| compound | symmetry | theory | direction-averaged hole mass mh (harmonic mean) [m0] |
|---|---|---|---|
| MgLa2O4 | I4/mmm, no. 139 | GGA-PBEsol | 1.749 |